compound & symmetry & system & functional & remark & ²⁷Al principal hyperfine constant A_ii (smallest in magnitude) [MHz] & ²⁷Al principal hyperfine constant A_ii (middle in magnitude) [MHz] & aluminum-27 A-tensor principal value with the largest magnitude [MHz] \\
\hline
corundum (aluminum oxide) & - & Al vacancy (V_Al), charge -2, spin 1/2, about C1 symmetry, nucleus: Al with 6 O at 1.83 to 1.95 Å, 1.87 Å from the atom with the most spin & HSE06 & the isotropic part lacks core polarization & -21.9 & -25.2 & -26.0 \\
disilicon dinitride oxide & Cmc2₁, #36 & Al–vacancy defect pair (Al_Si–V_N), charge +1, spin 1/2, about C1 symmetry, nucleus: Al with 1 O at 1.67 Å and 2 N at 1.78 Å, part of the defect, 3.67 Å from the atom with the most spin & HSE06 & this charge is never the stable one; not fully relaxed; the isotropic part lacks core polarization & -1.17 & -2.37 & -2.65 \\
diamond cubic Si & Fd-3m & Al on Si's site next to a vacancy of Si, charge 0, spin 1/2, about C2h symmetry, nucleus: Al with 6 Si at 2.75 to 2.80 Å, part of the defect, 2.75 Å from the atom with the most spin & HSE06 & sensitive to the k-mesh; the isotropic part lacks core polarization & -79.4 & -81.0 & -83.7 \\
baddeleyite-type hafnia & - & Al–vacancy defect pair (Al_Hf–V_O), charge 0, spin 1/2, on the O site with 3 Hf at a mean 2.08 Å, about C1 symmetry, nucleus: Al with 5 O at 1.84 to 2.05 Å, part of the defect, 4.31 Å from the atom with the most spin & HSE06 & the isotropic part lacks core polarization & 33.4 & 33.5 & 41.2 \\